First-principles data

With r²SCAN+rVV10, we obtain for NbSeO5 (space group P1) a nearest-neighbour bond length d(Se–O) of 1.61 Å and a nearest-neighbour bond length d(Nb–O) of 1.71 Å.
Calculations on K2PdCl4F2 (space group I4/mmm) with DFT (r2SCAN) yield a nearest-neighbour bond length d(Pd–F) of 1.94 Å, a nearest-neighbour bond length d(Pd–Cl) of 2.31 Å and a nearest-neighbour bond length d(K–Cl) of 3.30 Å.
Calculations on intermetallic CaMg9Ag2 (space group I4_1/amd) with DFT (r2SCAN) yield a nearest-neighbour bond length d(Mg–Ag) of 2.87 Å and a nearest-neighbour bond length d(Ca–Mg) of 3.69 Å.
With DFT (r2SCAN), we obtain for Na2InBS4 (space group I-4) a nearest-neighbour bond length d(B–S) of 1.94 Å, a nearest-neighbour bond length d(In–S) of 2.47 Å and a nearest-neighbour bond length d(Na–S) of 2.68 Å.
Calculations on SrIrPdGe2 (space group I-4m2) with DFT (r2SCAN) yield a nearest-neighbour bond length d(Ir–Ge) of 2.49 Å, a nearest-neighbour bond length d(Pd–Ge) of 2.49 Å and a nearest-neighbour bond length d(Sr–Ge) of 3.32 Å.
With r²SCAN+rVV10, we obtain for potassium magnesium zirconium selenide (K2MgZr2Se6) (space group C2/m) a nearest-neighbour bond length d(Zr–Se) of 2.70 Å, a nearest-neighbour bond length d(Mg–Se) of 2.74 Å and a nearest-neighbour bond length d(K–Se) of 3.24 Å.
Calculations on intermetallic Ba8ZnIn2 (space group C2/m) with DFT (r2SCAN) yield a nearest-neighbour bond length d(Ba–In) of 3.54 Å and a nearest-neighbour bond length d(Ba–Zn) of 3.54 Å.
Calculations on Ga2BiBO6 (space group C2/c) with DFT (r2SCAN) yield a nearest-neighbour bond length d(B–O) of 1.45 Å, a nearest-neighbour bond length d(Ga–O) of 1.82 Å and a nearest-neighbour bond length d(Bi–O) of 2.32 Å.
With DFT (r2SCAN), we obtain for ruthenium rhodium copper germanide (RuRhCuGe) (space group F-43m) a nearest-neighbour bond length d(Rh–Cu) of 2.57 Å, a nearest-neighbour bond length d(Ru–Cu) of 2.57 Å and a nearest-neighbour bond length d(Ru–Ge) of 2.57 Å.
With DFT (r2SCAN), we obtain for NbGa2Al (space group I-4m2) a nearest-neighbour bond length d(Ga–Al) of 2.68 Å and a nearest-neighbour bond length d(Nb–Ga) of 2.68 Å.
Calculations on barium palladium copper germanide (Ba2Pd6CuGe) (space group C2/m) with DFT (r2SCAN) yield a nearest-neighbour bond length d(Pd–Ge) of 2.46 Å, a nearest-neighbour bond length d(Pd–Cu) of 2.56 Å and a nearest-neighbour bond length d(Ba–Pd) of 3.19 Å.
With DFT (r2SCAN), we obtain for calcium uranium plutonium nitride (Ca3UPu2N6) (space group C2/m) a nearest-neighbour bond length d(U–N) of 2.30 Å, a nearest-neighbour bond length d(Pu–N) of 2.41 Å and a nearest-neighbour bond length d(Ca–N) of 2.54 Å.
With DFT (r2SCAN), we obtain for TiVInC (space group P-3m1) a nearest-neighbour bond length d(V–C) of 2.04 Å, a nearest-neighbour bond length d(Ti–C) of 2.11 Å and a nearest-neighbour bond length d(V–In) of 2.93 Å.
With r²SCAN+rVV10, we obtain for K2BeSnSe4 (space group I-4) a nearest-neighbour bond length d(Be–Se) of 2.25 Å, a nearest-neighbour bond length d(Sn–Se) of 2.55 Å and a nearest-neighbour bond length d(K–Se) of 3.24 Å.
Calculations on AlAgBr3Cl (space group P1) with r²SCAN+rVV10 yield a nearest-neighbour bond length d(Al–Cl) of 2.15 Å, a nearest-neighbour bond length d(Al–Br) of 2.31 Å and a nearest-neighbour bond length d(Ag–Cl) of 2.62 Å.
Calculations on intermetallic Hf2CoRhBi2 (space group Pm) with DFT (r2SCAN) yield a nearest-neighbour bond length d(Hf–Co) of 2.64 Å, a nearest-neighbour bond length d(Co–Bi) of 2.66 Å, a nearest-neighbour bond length d(Hf–Rh) of 2.71 Å and a nearest-neighbour bond length d(Rh–Bi) of 2.74 Å.
Calculations on barium magnesium rhodium oxide (Ba3MgRh2O9) (space group P6_3/mmc) with DFT (r2SCAN) yield a nearest-neighbour bond length d(Rh–O) of 1.91 Å, a nearest-neighbour bond length d(Mg–O) of 2.07 Å and a nearest-neighbour bond length d(Ba–O) of 2.88 Å.
With DFT (r2SCAN), we obtain for rubidium lithium niobium oxide (RbLi4NbO5) (space group P-1) a nearest-neighbour bond length d(Nb–O) of 1.87 Å, a nearest-neighbour bond length d(Li–O) of 1.89 Å and a nearest-neighbour bond length d(Rb–Li) of 2.78 Å.
With r²SCAN+rVV10, we obtain for rubidium barium neptunium sulfide (RbBaNpS4) (space group I4mm) a nearest-neighbour bond length d(Np–S) of 2.50 Å, a nearest-neighbour bond length d(Ba–S) of 3.17 Å and a nearest-neighbour bond length d(Rb–S) of 3.17 Å.
With r²SCAN+rVV10, we obtain for Y6Te5Se (space group C2/m) a nearest-neighbour bond length d(Y–Se) of 2.76 Å and a nearest-neighbour bond length d(Y–Te) of 3.05 Å.
With DFT (r2SCAN), we obtain for Ti5MnPt6 (space group Immm) a nearest-neighbour bond length d(Ti–Pt) of 2.76 Å and a nearest-neighbour bond length d(Mn–Pt) of 2.77 Å.
With r²SCAN+rVV10, we obtain for C16H18Cl2N2O10Pd (space group P-1) a nearest-neighbour bond length d(H–O) of 0.98 Å, a nearest-neighbour bond length d(H–C) of 1.08 Å, a nearest-neighbour bond length d(C–O) of 1.21 Å, a nearest-neighbour bond length d(N–C) of 1.34 Å, a C–C nearest-neighbor distance of 1.39 Å and a nearest-neighbour bond length d(N–Pd) of 2.01 Å.
Calculations on Sm2O2(CO3) (space group Cmcm) with DFT (r2SCAN) yield a nearest-neighbour bond length d(C–O) of 1.27 Å and a nearest-neighbour bond length d(Sm–O) of 2.34 Å.
With DFT (r2SCAN), we obtain for intermetallic Mg3Cu2 (space group P4/mbm) a Cu–Cu nearest-neighbor distance of 2.60 Å and a nearest-neighbour bond length d(Mg–Cu) of 2.67 Å.
With r²SCAN+rVV10, we obtain for K2BaNpTe4 (space group P2/m) a nearest-neighbour bond length d(Np–Te) of 3.04 Å, a nearest-neighbour bond length d(Ba–Te) of 3.41 Å and a nearest-neighbour bond length d(K–Te) of 3.43 Å.
Calculations on ZnNb6S8 (space group P-3) with DFT (r2SCAN) yield a nearest-neighbour bond length d(Nb–S) of 2.46 Å and a nearest-neighbour bond length d(Zn–S) of 3.19 Å.
With DFT (r2SCAN), we obtain for cerium aluminum germanide (Ce2AlGe6) (space group C2/m) a Ge–Ge nearest-neighbor distance of 2.48 Å, a nearest-neighbour bond length d(Al–Ge) of 2.53 Å and a nearest-neighbour bond length d(Ce–Ge) of 3.13 Å.
Calculations on cobalt manganese oxide (Co3Mn5O16) (space group Cm) with r²SCAN+U yield a nearest-neighbour bond length d(Co–O) of 1.84 Å and a nearest-neighbour bond length d(Mn–O) of 1.86 Å.
Calculations on intermetallic Co2ZrIn (space group Fm-3m) with DFT (r2SCAN) yield a nearest-neighbour bond length d(Co–In) of 2.73 Å and a nearest-neighbour bond length d(Co–Zr) of 2.73 Å.
With DFT (r2SCAN), we obtain for intermetallic CaAg3Sn3 (space group R-3) a nearest-neighbour bond length d(Ag–Sn) of 2.83 Å and a nearest-neighbour bond length d(Ca–Ag) of 3.14 Å.
With DFT (r2SCAN), we obtain for intermetallic MgIrCuIn (space group F-43m) a nearest-neighbour bond length d(Ir–In) of 2.74 Å, a nearest-neighbour bond length d(Mg–Cu) of 2.74 Å and a nearest-neighbour bond length d(Mg–Ir) of 2.74 Å.
Calculations on lanthanum tin silicide (La8Sn2Si) (space group C2/m) with DFT (r2SCAN) yield a nearest-neighbour bond length d(La–Si) of 3.02 Å and a nearest-neighbour bond length d(La–Sn) of 3.35 Å.